Computed values

Calculations on AlIn5N6 (P31m, #157) with HSE06@PBE yield a calculated band gap of 1.1 eV.
With PBE+U, we obtain for GdCu4Ga8 (Fmmm) a lattice parameter along the a axis of 5.270 Å, a unit cell dimension b of 12.56 Å and a cell parameter along the c axis of 12.62 Å.
With DFT (PBEsol), we obtain for half-Heusler HfPtGe an ε(0) of 20.
With DFT-LDA, we obtain for Ge2InSbTe5 (R3m, #160) (remark: doubtful: it includes the strain energy of another functional's geometry) a formation energy of -0.1 eV/atom.
With DFT-LDA, we obtain for NiIn3 (Immm, #71) a cell volume per atom of 20 Å3/atom.
Calculations on NbWSe4 (P-6m2, #187) with PBE+D3(BJ) yield a mass density of 8.039 g cm⁻³, an avg. NN distance r_NN of 2.562 Å, a lattice parameter along the a axis of 3.345 Å, a cell parameter along the c axis of 12.63 Å and a mean Nb-site bond distance (CN = 6) of 2.577 Å.
Calculations on LaYTa2O8 (P2) (+3% shear strain between [010] and [100]) with DFT (PBE) yield a calculated E_g^dir of 4.176 eV.
With GW (G0W0@PBEsol), we obtain for Al3BN4 (P-43m) (+3.6% biaxial strain in the (001) plane) a calculated band gap of 4.2 eV.
With DFT (PBEsol), we obtain for a nanosheet of GeSb2Te4 an avg. NN distance r_NN of 2.966 Å, a thickness excluding van der Waals radii of 10.75 Å, a lattice parameter along the a axis of 4.221 Å and a mean Sb-site bond distance (CN = 6) of 3.061 Å.
With PET-MAD-S 1.6 (machine-learned potential), we obtain for HgBe5Te6 (Cm, #8) an arithmetic mean of the Voigt and Reuss shear moduli of 31.21 GPa, an E_Hill of 78.21 GPa, a Poisson's ratio (Voigt–Reuss–Hill average) of 0.253, a longitudinal wave velocity of the polycrystalline aggregate of 4.064 km s⁻¹, a transverse sound velocity v_t of the polycrystalline aggregate of 2.337 km s⁻¹ and a θ_D^el of 266.1 K.
Calculations on ordered Mg0.5Zn0.5Se (R3m, #160) (P = 6 GPa) with r2SCAN meta-GGA yield a calculated band gap of 2.6 eV.
With MACE-MPA-0+D3(BJ) (machine-learned potential), we obtain for Hf2ZrSnS8 (P2/m, #10) (+3.6% (001) biaxial strain) a cell volume per atom of 23 Å3/atom.
Calculations on Cd2SeTe (R3m) with Stillinger-Weber (force field) yield a frequency of the lowest Γ-point optical mode (negative values denote imaginary frequencies) of 62.63 cm^-1.
With LAK, we obtain for a nanosheet of Sb2Ge3O9 (uniaxial strain ε_yy = +1.5%, y in-plane and ⊥ shortest lattice vector) an E_vac − E_VBM of 6.7 eV.
With SevenNet-0+D3(BJ) (machine-learned potential), we obtain for Sc2S3 (C2/m, #12) a cell volume per atom of 20 Å3/atom.
Calculations on ordered Hf0.75Zr0.25Se2 (C2/m, #12) (+2% (100) biaxial strain) with r²SCAN+D3(BJ) yield a calculated E_g^dir of 0.924 eV.
With r2SCAN meta-GGA, we obtain for Pb2AlNbO6 (Pmm2) a mass density of 8.502 g cm⁻³, an avg. NN distance r_NN of 2.030 Å, a lattice parameter along the a axis of 3.931 Å, a unit cell dimension b of 7.815 Å, a cell parameter along the c axis of 4.007 Å and a mean Al-site bond distance (CN = 5) of 1.943 Å.
With PET-MAD-S 1.6 (machine-learned potential), we obtain for ordered Sc0.75Al0.25N (P4/mmm, #123) (remark: without LO-TO splitting) an ω_max(Γ) of 757 cm^-1.
With PET-OMAD-S (machine-learned potential), we obtain for ordered InSb0.5P0.5 (P-4m2, #115) (in the unit cell of In2AsP) a frequency of the lowest Γ-point optical mode (negative values denote imaginary frequencies) of 30.45 cm^-1.
With r2SCAN meta-GGA, we obtain for PbZnSSe (P4/mmm, #123) a lattice parameter along the a axis of 3.988 Å, a cell parameter along the c axis of 5.810 Å, a mass density of 6.895 g cm⁻³ and an avg. NN distance r_NN of 2.820 Å.
Calculations on calcite-type GaBO3 (R-3c) (-1% uniaxial strain along [1-100]) with DFT (PBEsol) yield an energy relative to the unstrained structure of 1.008 meV per atom and a uniaxial tensile stress (negative in compression) of -3.474 GPa.
As measured, PtFe (CuAuI type, P4/mmm) has an ordered moment of 2.8 μB (for Fe, 300 K, atomically ordered). With DFT (PBE), we obtain for PtFe (Pm-3m, #221) (remark: not the ground state) an electronic DOS in a window of about ±0.2 eV centered on the Fermi energy of 1.362 states/eV per atom, an average band velocity magnitude at E_F of 3.176 10⁵ m/s, a spin polarization around the Fermi energy of -80.02 % and a maximum atom-resolved spin moment of 3.041 μB.
Calculations on Lu4Co7Ni3Ga4 (R-3m) with DFT (PBE) yield a net spin moment of 0.3 μ_B/atom.
Calculations on NdCoB2 (Pmn21, #31) with DFT (PBE) yield an electronic DOS in a window of about ±0.2 eV centered on the Fermi energy of 1.396 states/eV per atom, a spin polarization around the Fermi energy of 68.52 % and a maximum atom-resolved spin moment of 3.182 μB.